Calculated properties

PET-OMAD-S+D3(BJ) (machine-learned potential) gives CdZn3S3Se [#8] (on the lattice of MgZn3S3Se) a G_Hill of 25.08 GPa, a Hill-averaged Young's modulus of 68.21 GPa, a VRH Poisson's ratio of 0.360, a polycrystalline longitudinal elastic wave velocity vl of 4.796 km s⁻¹, a polycrystalline transverse sound velocity of 2.246 km s⁻¹ and a Debye temperature ΘD from the average sound velocity of 276.4 K.

rev-vdW-DF2 predicts that P2Se3 [#164] has a G_Hill of 21.92 GPa, a Hill-averaged Young's modulus of 56.00 GPa, an elastic stiffness c11 of 121.2 GPa, an elastic stiffness c12 of 32.86 GPa, an elastic stiffness c13 of 16.31 GPa and an elastic stiffness c33 of 47.71 GPa.

MACE-MPA-0 (machine-learned potential) gives ScMn2Zn4 [#139] (remark: not the ground state) a G_Hill of 40.11 GPa, a Hill-averaged Young's modulus of 99.62 GPa, an elastic stiffness c11 of 127.8 GPa, an elastic stiffness c12 of 63.59 GPa, an elastic stiffness c13 of 32.56 GPa and an elastic stiffness c33 of 87.58 GPa.

MACE-MPA-0 (machine-learned potential) gives Fe6C3N2 [#166] (on the lattice of Al6C3N2) a G_Hill of 14.49 GPa, a Hill-averaged Young's modulus of 41.34 GPa, an elastic stiffness c11 of 115.6 GPa, an elastic stiffness c12 of 99.41 GPa, an elastic stiffness c13 of 81.01 GPa and an elastic stiffness c33 of 97.79 GPa.